Ir3Co in P-6m2, Al substituting for Co, 1 in 9 / MACE-MPA-0 (machine-learned potential) / substitution energy: -1.76 eV
TaTi3C4 in Cmmm, no. 65, Hf at the Ti position (site 1 of 2), 1 out of 12 / SevenNet-0 (machine-learned potential) / substitution energy: 0.17 eV
cubic BAs in F-43m, Hg substituting for B, 1 in 16 / r2SCAN (remark: doubtful) / substitution energy: 3.59 eV
RbUO3 in Pm-3m, Cs substituting for Rb, 1 in 8 / r2SCAN / substitution energy: 0.40 eV
SrB2S4 in P2/m, no. 10, Te at the S position (site 2 of 2), 1 out of 16 / LAK (remark: doubtful: it includes the strain energy of another functional's geometry) / substitution energy: 2.01 eV
SrScAgTe3 in P21/m, no. 11, Cu at the Ag position, 1 out of 4 / r2SCAN+D3(BJ) / substitution energy: 0.17 eV
G-phase MnAl12, Zn at the Mn position, 1 out of 4 / SevenNet-l3i5 (machine-learned potential) / substitution energy: 1.88 eV
CdSnP2 chalcopyrite, Pb at the Cd position, 1 out of 8 / LDA (remark: doubtful: it includes the strain energy of another functional's geometry) / substitution energy: 1.64 eV
MgPd7Sb2As2 in C2/m, Pb substituting for As, 1 in 8 / r2SCAN+rVV10+SOC (remark: doubtful: it includes the strain energy of another functional's geometry) / substitution energy: 0.79 eV
Ba3SrNb2O9 in P-3m1, no. 164, Zr at the Nb position, 1 out of 4 / r2SCAN+D3(BJ)-ATM / substitution energy: 1.18 eV
Fe2PtPdSi2 in P4mm, Cr substituting for Fe, 1 in 8 / r2SCAN / substitution energy: 0.28 eV
Heusler TiCo2Al in Fm-3m, no. 225, Ir at the Co position, 1 out of 16 / r2SCAN (remark: doubtful: it includes the strain energy of another functional's geometry) / substitution energy: -1.13 eV
GeBi4Se7 in P-3m1, no. 164, Zn at the Bi position (site 2 of 2), 1 out of 12 / PET-OMat-S (machine-learned potential) (remark: doubtful: it includes the strain energy of another functional's geometry) / substitution energy: 0.28 eV
MgVO3 in Cmcm, In substituting for Mg, 1 in 6 / HSE06 / substitution energy: 4.83 eV
Mg5Rh6Cu in C2/m, no. 12, Au at the Rh position (next to 2 Cu, 6 Mg and 6 Rh), 1 out of 12 / r2SCAN+rVV10 / substitution energy: -0.75 eV
2H-WTe2, Ca at the W position, 1 out of 8 / SevenNet-0 (machine-learned potential) (remark: doubtful: it includes the strain energy of another functional's geometry) / substitution energy: -1.58 eV
LiFeSi2O6 pyroxene in C2/c, no. 15, Ge at the Fe position, 1 out of 4 / mBEEF (remark: not the ground state; doubtful: it includes the strain energy of another functional's geometry) / substitution energy: 0.14 eV
hcp Al, substitutional Sn, 1 out of 48 / r2SCAN (remark: doubtful) / substitution energy: 1.18 eV
TiTaMoRh in F-43m, Cr substituting for Mo, 1 in 8 / r2SCAN (remark: doubtful: a missing or small moment may come from starting with too little spin, or none) / substitution energy: 0.75 eV
SrZnGa in P63/mmc, no. 194, Ag at the Zn position, 1 out of 8 / PBEsol / substitution energy: 0.03 eV
Sr2Ti3O8 in C2/m, no. 12, In at the Ti position (site 2 of 2), 1 out of 6 / r2SCAN-L (remark: doubtful: it includes the strain energy of another functional's geometry) / substitution energy: 6.80 eV
CsCl-type VRu, Mo at the Ru position, 1 out of 16 / SOGGA / substitution energy: -0.55 eV
SrCa2Zn2 in C2/m, no. 12, Na at the Sr position, 1 out of 5 / r2SCAN+SOC (remark: doubtful: it includes the strain energy of another functional's geometry) / substitution energy: 0.34 eV
ordered Hg0.4Zn0.6S0.8Se0.2 in Cm, no. 8, P at the S position (site 3 of 4), 1 out of 20 / PBEsol / substitution energy: 1.76 eV